Simulation summary

crystal	case	functional	remark	result
bare, unpassivated (111) Cu2O	C atom (in C8H21N2Si; bonded to 3 H and C, and to Cu of the surface) of reacted SiH2(NHtBu)2 (split into C8H21N2Si (on Cu and O) and OH (with O from the slab, with no bond to the surface)), adsorbate coverage of 0.81 per nm²	r2SCAN+rVV10	another termination may be more stable; the surface is metastable, as it has a lower form; includes a rearrangement of the slab; other products may be lower	shortest bond length C-H 1.09 Å; longest bond length C-H 1.12 Å; bond length C-C 1.54 Å; bond length C-Cu (to the surface) 2.30 Å; height above the adsorbate-free surface's top heavy atom 1.4 Å
bare Ir(111) slab	C atom (bonded to 3 H and C; one of 3 alike) of intact adsorbed tBuOH, adsorbate coverage of 0.98 per nm²	r2SCAN+rVV10	-	shortest bond length C-H 1.09 Å; longest bond length C-H 1.10 Å; bond length C-C 1.52 Å; height above the adsorbate-free surface's top heavy atom 3.4 Å
hydroxylated m-ZrO2(001) slab with 7.5 bridge-bonded OH per nm² of surface	C atom (in C7H11HfN; bonded to 3 H and N; one of 2 alike) of the adsorbed product of the step O-H* + O-Hf(C5H5)(NMe2)2* → (O)2Hf(C5H5)(NMe2)* + HNMe2 (earlier: HfCp(NMe2)3 binds at O-H and loses NMe2 as HNMe2), adsorbate coverage of 0.93 per nm²	r2SCAN+rVV10	the product may have lower forms	shortest bond length C-H 1.09 Å; longest bond length C-H 1.10 Å; bond length C-N 1.47 Å; height above the adsorbate-free surface's top heavy atom 2.2 Å
hydroxylated alpha-phase Al2O3 (0001) with 15.3 × 10¹⁴ bridging OH groups per cm²	C atom (in C4H13AlNO; bonded to 2 H, N and C) of the adsorbed product of the step O-AlH2(NEtMe2)* + H2O → O-AlH(OH)(NEtMe2)* + H2 (earlier: AlH3(NEtMe2) binds at O-H and loses H as H2), adsorbate coverage of 0.73 per nm²	r2SCAN+rVV10	the product may have lower forms	shortest bond length C-H 1.09 Å; longest bond length C-H 1.10 Å; bond length C-N 1.49 Å; bond length C-C 1.52 Å; height above the adsorbate-free surface's top heavy atom 2.9 Å